{"formula": "Ac2SH4", "sg": "R-3m", "case": "neutral H vacancy defect (v_H) (11-fold site), 49-atom host supercell", "xc": "r2SCAN", "total spin moment ms of the cell [μB]": 1, "max. atomic spin moment ms [μB]": 0.037}